[LDA] AlB2N3 (space group P63/mcm) (remark: doubtful: it includes the strain energy of another functional's geometry): heat of formation = -1.3 eV per atom
[r2SCAN50] triclinic K4AsP3H4 (space group P1, triclinic) (remark: doubtful: it includes the strain energy of another functional's geometry): energy of mixing ΔE_mix (reference states: KPH and KAsH, both in space group P1) = 2.798 meV atom⁻¹
[r2SCAN] orthorhombic SrMg4Ga2 (space group Cmmm, orthorhombic): cell volume per atom = 24 Å^3/atom
[PBEsol] monoclinic NbVAs2Te2 (space group C2/c, monoclinic): calculated band gap = 0.0 eV
[PBEsol] HgGa2Se2, (010) film, about 9 Å thick ({11-20} on the underlying hexagonal axes), with S for the outermost Se: calculated band gap = 0.9 eV
[r2SCAN] monoclinic NaHgSe (space group C2/m, monoclinic), neutral Na antisite on the Hg site, 24-site supercell: net spin magnetic moment per cell = 1 μB, largest atomic spin magnetic moment = 0.300 μB
[HSE06] Ge2Si3C5, P substituting for Si (site 2 of 3) in a sheet, 1 in 12: density of states within about 0.4 eV of the Fermi energy = 0.083 states/eV per atom
[PBEsol] monoclinic ordered Ba0.875Ca0.125Pb2 (space group Pm, monoclinic): energy of mixing ΔE_mix (reference states: BaPb2 and CaPb2, both in space group Pnma) = 1.849 meV atom⁻¹
[HSEsol] thoreaulite (Ta2SnO6), Nb atom occupying a Sn lattice site, 1 in every 4 substituted: calculated largest E_g near the Fermi energy = 1.901 eV, calculated energy separation between the highest filled and lowest empty states = 0.990 eV, net spin magnetic moment per cell = 3 μB, largest atomic spin magnetic moment = 1.357 μB
[PET-OMat-S (machine-learned potential)] tetragonal KAcCl4 (space group P4/mmm, tetragonal), Ba atom occupying a K lattice site, 1 in every 4 substituted: ΔE_sub = -0.3 eV
[r2SCAN] monoclinic Au4Cu2Zn3 (010) surface (space group C2/m, monoclinic), thickness t = 7.6 Å (remark: doubtful): density of states within about 0.2 eV of the Fermi energy = 0.324 states/eV per atom
[PBEsol] GdPdSb, (10-10) film, about 8 Å thick, with Au for the outermost Pd: E_vac − E_F = 4.6 eV
[r2SCAN+D3(BJ)] trigonal ordered Hf0.5Ti0.5S0.25Se1.75 (space group P3m1, trigonal), neutral S antisite on the Se site (site 5 of 7), 36-site supercell: average outward movement of the atoms coordinating the defect site = -0.032 angstrom, largest atomic shift in the host crystal = 0.033 angstrom
[r2SCAN] tetragonal WO3 (space group P4/ncc), Sc substituting for W, 1 in 8: largest atomic spin magnetic moment = 1.228 μB
[PBEsol] orthorhombic LuSn2 (001) surface (space group Cmcm, orthorhombic), thickness t = 8.5 Å: E_vac − E_F = 4.0 eV
[HISS] hexagonal ordered BaAgAs0.5Sb0.5 (11-20) surface (space group P-6m2, hexagonal), thickness t = 9.4 Å (remark: doubtful: it includes the strain energy of another functional's geometry): surface energy per unit area = 0.7 J m-2
[WC] orthorhombic Ta2Ti2Mo5 (space group Fmm2, orthorhombic) (remark: doubtful: it includes the strain energy of another functional's geometry): energy of mixing ΔE_mix (reference states: Ti4Mo5 and Ta4Mo5, both in space group Fmmm) = 2.910 meV atom⁻¹
[LDA] In3Ga5P2Sb6 (space group Pmm2), Se substituting for P (next to 2 Ga and 2 In), 1 in 4 (remark: doubtful: it includes the strain energy of another functional's geometry): ΔE_sub = -0.2 eV
[MN15-L] orthorhombic In2BPAs2 (space group Imm2, orthorhombic), neutral P self-interstitial, 30-site supercell: density of states within about 0.4 eV of the Fermi energy = 0.098 states/eV per atom
[r2SCAN] orthorhombic Cu2NiO3 (100) surface (space group Pmmn, orthorhombic), thickness t = 3.9 Å (remark: not the ground state): valence band maximum below the vacuum level = 4.8 eV
[r2SCAN+rVV10] cubic Rb3CrH6 (110) surface (space group Fm-3m, cubic), thickness t = 9.3 Å: valence band maximum below the vacuum level = 3.8 eV
[PBEsol] rhombohedral TiSn3S7Se (space group R3m, rhombohedral), Cl atom occupying a S lattice site (site 3 of 3), 1 in every 14 substituted: calculated largest E_g near the Fermi energy = 0.347 eV, calculated energy separation between the highest filled and lowest empty states = 0.000 eV
[PBEsol] rhombohedral Rh3Co4 (11-20) surface (space group R3m, rhombohedral), thickness t = 5.2 Å: density of states within about 0.2 eV of the Fermi energy = 1.431 states/eV per atom, spin polarisation in the vicinity of the Fermi level = -24.61 %, largest atomic spin magnetic moment = 1.994 μB
[WC] tetragonal LuAu4 (101) surface (space group I4/m, tetragonal), thickness t = 10.5 Å: density of states within about 0.2 eV of the Fermi energy = 0.378 states/eV per atom
[HSE06] tetragonal Y2NbFeSi2 (space group P-4m2, tetragonal), Ru atom occupying a Fe lattice site, 1 in every 4 substituted: density of states within about 0.4 eV of the Fermi energy = 0.501 states/eV per atom, spin polarisation in the vicinity of the Fermi level = -5.19 %, net spin magnetic moment per cell = 8.369 μB, largest atomic spin magnetic moment = 3.255 μB
[PBEsol] zinc-blende InP (space group F-43m, cubic): heat of formation = -0.2 eV per atom [measured: formation enthalpy = -88.7 kJ/mol, or -0.46 eV/atom (298 K)]
[r2SCAN] Ta3TiC4, thin (11-20)-oriented layer, ≈8-Å-thick layer, film plane {110} in the underlying cubic frame, outermost Ta exchanged for Nb: density of states within about 0.2 eV of the Fermi energy = 0.328 states/eV per atom
[PBEsol+DMFT] Mn3FeS6 (space group R-3): maximum dynamically screened moment of a d shell in the paramagnetic state = 3.799 μB, max. instantaneous d moment = 3.947 μB
[HSE06] Sr2FeAlO6 (space group P4/mmm), Si substituting for Al, 1 in 4 (remark: doubtful): density of states within about 0.4 eV of the Fermi energy = 0.091 states/eV per atom, spin polarisation in the vicinity of the Fermi level = -24.34 %, net spin magnetic moment per cell = 15.1 μB
[PBEsol] orthorhombic Fe4PtNi3 (space group Pmma, orthorhombic), neutral Ni vacancy defect (site 2 of 3), 32-site supercell: density of states within about 0.4 eV of the Fermi energy = 0.947 states/eV per atom, spin polarisation in the vicinity of the Fermi level = -31.36 %, net spin magnetic moment per cell = 50.11 μB, largest atomic spin magnetic moment = 2.700 μB
[r2SCAN] tetragonal Sc9HfAl2 (space group P4/mmm, tetragonal), neutral Sc vacancy defect (site 4 of 4), 24-site supercell: average outward movement of the atoms coordinating the defect site = -0.009 angstrom, largest atomic shift in the host crystal = 0.224 angstrom
[PBEsol] rhombohedral LaAg8Te6 (11-20) surface (space group R-3, rhombohedral), thickness t = 7.6 Å: avg. NN distance r_NN = 2.739 angstrom, film thickness measured between the outermost atomic centers = 7.076 angstrom, shortest nearest-neighbor distance = 2.603 angstrom